First-principles data

Within DFT-r2SCAN, Ga1 Mn6 V5 [Immm] is found to have a shear modulus of 76 GPa and a Young's modulus of 177 GPa. Within DFT-PBEsol, Ge1 Sb1 Zr1 [P4/nmm] is found to have a volume of 20.6 Å³ per atom. Within DFT-r2SCAN, Hf3 N1 Zr6 [Cmc21] is found to have a formation energy of -0.41 eV per atom. Within DFT-r2SCAN, corundum-type Mg4Ta2O9 is found to have a formation energy of -3.11 eV per atom. Within band alignment (HSE06, as a correction to r2SCAN), Ca2 O7 V2(110) surface [C2/m] (against: GaN) is found to have a barrier for electrons from GaN by HSE06 of 0.13 eV, a barrier for holes from GaN by HSE06 of 1.58 eV and a limiting barrier from GaN by HSE06 at the most stable face of 0.13 eV. Cu at the Al position in ordered In0.5Al0.5P [P-4m2] was studied in the study of a defect (r2SCAN, along one configuration coordinate), where its width of the defect's emission band at half its height, at 300 K equals 0.21 eV and its defect's Huang-Rhys factor equals 5.1. As2 Ge2 Te5 [P-3m1] was studied in rev-vdW-DF2, where its volume equals 27.5 Å³ per atom. TiV2 [I4/mmm] was studied in r2SCAN+rVV10, where its volume equals 15.2 Å³ per atom. Within r2SCAN+rVV10, FeSbS [P21/c] is found to have a shear modulus of 108 GPa and a Young's modulus of 255 GPa. Pb4SnTe5 [R-3m] was studied in HSE06 with spin-orbit coupling where it matters, averaged at 300 K, over all directions, where its mean hole mass in HSE06 equals 0.05 mₑ. 1T-RhTe2 was studied in DFT-r2SCAN, where its magnetic moment equals 0.00 μB per atom. Within DFT-r2SCAN, Al1 Ba1 Ca1 Cl1 O3 [P4/nmm] is found to have a shear modulus of 47 GPa and a Young's modulus of 115 GPa. Fe1 Li1 Ni1 O4 [P-1] was studied in DFT-r2SCAN, where its magnetic moment equals 0.00 μB per atom. alpha-Nd2S3 was studied in HSE06+D3, where its formation energy equals -2.43 eV per atom. When it is measured, the formation enthalpy is -1191 kJ/mol, or -2.469 eV/atom (orthorhombic, 298 K). Bi31 Fe1 O32 Se16(001) surface [P4mm] was studied in DFT-r2SCAN (remark: may be polar), where its surface energy equals 0.64 J/m². Within band alignment in G0W0 (on r2SCAN's bands), the (11-20) surface of YInO3 [P63cm] is found to have an ionisation energy by G0W0 of 7.20 eV, an electron affinity by G0W0 of 3.17 eV, a margin for making hydrogen at pH 7 by G0W0 of 0.85 eV, a margin for making oxygen at pH 7 by G0W0 of 1.95 eV and a limiting margin for splitting neutral water by G0W0 at the most stable face of 0.85 eV. thorutite (ThTi2O6) was studied in DFT-r2SCAN, where its density equals 6.06 g/cm³, its energy above competing phases equals 0 meV/atom and its cohesive energy equals 7.21 eV/atom. Measurements on ThTi2O6 (C2/m) find a density of 6.08 g/cm³ (β, brannerite, single crystal, from lattice constants, X-ray). As1 Sb3 Te3(0001) surface [R-3m] was studied in r2SCAN+D4, where its surface energy equals 0.14 J/m². Within DFT-HSE06, Ga2 O6 Sr3 [P21/c] (carriers: electrons) is found to have an electron mass in HSE06, in the lightest direction of 0.41 mₑ, an electron mass in HSE06, in the heaviest direction of 0.46 mₑ, an assured density-of-states mass of the electrons in HSE06 of 0.43 mₑ, a complexity factor of the electrons in HSE06 of 1, an assured complexity factor of the electrons in HSE06 of 1 and a least vertical distance from the electrons' band to the next, near its edge, in HSE06 of 1.06 eV. Within DFT-r2SCAN, Co1 Cu1 Ge2 Zr2 [P21/m] is found to have a largest atomic moment of 1.03 μB, a magnetisation of 0.00 T, a size of the spin polarisation at Fermi level of 0.00 % and a lead of parallel spins over the best other order of -20 meV per magnetic atom. ordered SrSe0.5S0.5 [R-3m] was studied in r2SCAN+rVV10, where its volume equals 28.8 Å³ per atom. Within DFT-r2SCAN, the (0001) surface of Ag7In6 [R-3m] is found to have a work function of 4.17 eV. Within DD-RSH-CAM, Ho3 N1 O1 Se2 [C2/m] (remark: 4f levels left out) is found to have a theoretical band gap of 3.34 eV. Within DFT-HSE06, Ca1 Ge1 La2 O6 [P21/c] is found to have a theoretical least direct gap of 6.31 eV. Within DFT-HSE06, Ge1 N4 Si1 Zn2 [P21] is found to have a theoretical least direct gap of 4.16 eV. Cr1 O6 Pr1 Te1 [P-31c] was studied in r2SCAN+rVV10, where its density equals 5.87 g/cm³ and its energy above competing phases equals -15 meV/atom. Within DFT-r2SCAN, Bi1 Te1 Ti3(001) surface [P21/m] is found to have an adsorption energy of COOH by r2SCAN of -1.50 eV, an adsorption energy of HCOO by r2SCAN of -3.21 eV and an adsorption energy of COOH less that of HCOO by r2SCAN of 1.716 eV. Within r2SCAN+rVV10, the (11-20) surface of GaSnS3 [P-31m] is found to have a surface energy of 0.21 J/m². Within DFT-r2SCAN, Ga15 Sb1 Se32 Te8 [I-4] is found to have a formation energy of -0.47 eV per atom. Within DFT-r2SCAN, C2 Cr1 Sc1 [Pnma] (remark: with most of the surface rearranged) is found to have a mean surface energy of the equilibrium shape of 1.556 J/m², a flatness of the equilibrium shape of 1.01, an elongation of the equilibrium shape of 1.01 and a formation energy of a 5 nm particle of -0.154 eV per atom. Nb2AlC MAX phase [P63/mmc] was studied in DFT-r2SCAN, where its shear modulus equals 120 GPa and its Young's modulus equals 296 GPa. Measurements on it find a shear modulus of 117 GPa and a Young's modulus of 286 GPa. Within DFT-r2SCAN, Ag2 Tb2 Zn15 [R-3m] is found to have a formation energy of -0.28 eV per atom.